reduced-density amorphous InGaZnO4 (ρ = 5.24 g cm⁻³), Ga atom (neighbours O at 1.84, 1.87 and 1.96 Å; nearest metal Ga at 3.03 Å; 1.75 Å from the defect) with the most spin in its sphere at an O vacancy (charge +1; the missing O was bonded to 2 Ga and 1 Zn; nearest metals Ga at 1.8 Å, Zn at 2.1 Å, Ga at 2.7 Å, Zn at 3.1 Å and Zn at 3.6 Å) | LAK on r2SCAN geometries (remark: a learned potential made the glass; this form is never the stable one in HSE06) | net s spin on the atom (in its PAW sphere): 0.140 electrons | net p spin on the atom (in its PAW sphere): 0.115 electrons | net d spin on the atom (in its PAW sphere): 0.000 electrons